DFT results

At the DFT-r2SCAN level, Ta4NbGeB2 [I4/mcm] shows an electrons per atom (filled shells, Ta 5d) of 4.0, a band centre from the Fermi level (filled shells, Ta 5d) of -2.38 eV, an electrons per atom (filled shells, Nb 4d) of 4.3, a band centre from the Fermi level (filled shells, Nb 4d) of -2.45 eV, an electrons per atom (filled shells, Ge 4s) of 1.2 and a band centre from the Fermi level (filled shells, Ge 4s) of -9.83 eV.
At the DFT-r2SCAN level, sodalite-type Na4Ga3Ge3O12(BH4) shows a field gradient Vzz (H) of 1.72 ×10²¹ V/m², a field gradient's asymmetry (H) of 0.00, a quadrupole coupling size (H) of 0.119 MHz, a highest NQR line (H) of 0.089 MHz, a field gradient Vzz (B) of 0.00 ×10²¹ V/m² and a field gradient Vzz (O) of 9.97 ×10²¹ V/m².
At the DFT-r2SCAN level, PaGe3 [Pm-3m] shows a nearest neighbours (Pa–Ge) of 3.01 Å.
At the r2SCAN+rVV10 level, SiAsSe [Pnna] shows an electron mass within layers of 0.81 m_e, an electron density of states mass of 2.8 m_e, an effective density of conduction states at 300 K of 1.2e+20 per cm³, a distance to the next conduction band of 0.00 eV, a hole mass of 1.6 m_e and a hole mass within layers of 1.7 m_e.
According to r2SCAN+rVV10, Cs2PaI4Br2 [C2/m] has a field gradient Vzz (Cs) of -1.41 ×10²¹ V/m², a field gradient's asymmetry (Cs) of 0.20, a quadrupole coupling size (Cs) of 0.117 MHz, a highest NQR line (Cs) of 0.025 MHz, a field gradient Vzz (I) of 11.7 ×10²¹ V/m² and a field gradient's asymmetry (I) of 0.53.
According to r2SCAN+U, Zn3Ni5Fe16O32 [P1] has an electrons per atom (filled shells, O 2p) of 5.2 and a band centre from the valence band top (filled shells, O 2p) of -3.55 eV.
At the DFT-r2SCAN level, SrLaIn4 [F-43m] shows an interband ε2 (3 eV) of 15 and an interband ε2 (5 eV) of 4.3.
At the DFT-r2SCAN level, the 193Ir Mössbauer spectrum of Ta5Rh4Ir [P4/mmm] shows an isomer shift against Ir metal (Ir) of 0.94 mm/s.
According to DFT-HSE06, NaZnP [P4/nmm] has a computed least direct gap of 1.77 eV and a computed band gap with spin-orbit coupling of 1.76 eV.
According to DFT-r2SCAN, Ba2Pd7 [R-3m] has a nearest neighbours (Pd–Pd) of 2.70 Å and a nearest neighbours (Ba–Pd) of 3.19 Å.
According to DFT-r2SCAN, Zr4Co7Ge6 [Im-3m] has a states at the Fermi level per eV per atom of its element (Zr 4d) of 0.45, a states at the Fermi level per eV per atom of its element (Co 3d) of 0.58, a states at the Fermi level per eV per atom of its element (Ge 4s) of 0.014 and a states at the Fermi level per eV per atom of its element (Ge 4p) of 0.11.
According to DFT-HSE06, Sr2LaSbO6 [Fm-3m] has a computed least direct gap of 5.09 eV, a computed band gap with spin-orbit coupling of 5.09 eV and a computed least direct gap with spin-orbit coupling of 5.09 eV.
According to DFT-r2SCAN, La5In2Ge [Pbam] has a reflectance (450 nm) of 51 %, a reflectance (550 nm) of 55 %, a reflectance (633 nm) of 56 % and a reflectance (650 nm) of 56 %.
At the r2SCAN shifted to the HSE06 gap level, TlPbRhF6 [P-31c] shows a refractive index at 589 nm (across c) of 1.76 and a refractive index at 589 nm (along c) of 1.72.
According to DFT-r2SCAN, Hf2MoAl [Fm-3m] has a mean Bader charge (Hf) of 1.09 e, a mean Bader charge (Mo) of -1.52 e and a mean Bader charge (Al) of -0.65 e.
At the r2SCAN+rVV10 level, C7H4CoO2S [C2/c] shows a mean spins with what they induce (Co) of 3 μB.